First-principles data

r2SCAN gives tetragonal Zr4N5 [I4/m, No. 87] a states at the Fermi level of 0.19 per eV per atom. r2SCAN predicts that hexagonal ZnGa4Sn [P6/mmm, No. 191] has a mean Bader basin volume (Zn) of 16.0 Å³, a mean Bader basin volume (Ga) of 18.9 Å³ and a mean Bader basin volume (Sn) of 26.4 Å³. r2SCAN+rVV10 predicts that orthorhombic K2Li2SnTe4 [Fmm2, No. 42] has an energy of formation of -0.94 eV/atom. r2SCAN+U predicts that CrHfTiO6 [P42nm] has an other spins edge below the valence band top of 0.20 eV and an other spins edge above the conduction band bottom of 1.71 eV. r2SCAN predicts that CaYPt2 [Amm2] has a mean interband ε2 from 800 to 2500 nm of 15. r2SCAN gives orthorhombic La2Ni9Ge [Cmmm, No. 65] a states at the Fermi level of 0.68 per eV per atom. r2SCAN+rVV10 predicts that Cs2LiScAs2 [Ibam] has a mean Bader basin volume (Cs) of 38.6 Å³, a mean Bader basin volume (Li) of 4.2 Å³, a mean Bader basin volume (Sc) of 12.6 Å³ and a mean Bader basin volume (As) of 45.3 Å³. r2SCAN+rVV10 gives monoclinic MgGeS3 [C2/m, No. 12] a nearest neighbours (Ge–S) of 2.18 Å and a nearest neighbours (Mg–S) of 2.48 Å.